DFT results

## complex of one oxygen vacancy and 2 fluorine atoms near the a-SiO$_2$/a-InGaZnO$_4$ interface, within non-crystalline InGaZnO$_4$, 1.2 Å from interface no. 2
HSE06 hybrid DFT results
remark: one site in one model; includes a wider rearrangement of the stack; a lower structure may be missing; not checked against measurements
binding energy (positive if bound) relative to 2 separate atoms of interstitial F 5.1 Å into the amorphous InGaZnO$_4$, Fermi level at the VBM of amorphous InGaZnO$_4$: -2.81 eV
binding energy (positive if bound) relative to 2 separate atoms of interstitial F 5.1 Å into the amorphous InGaZnO$_4$, Fermi level at mid-gap of amorphous InGaZnO$_4$: 2.44 eV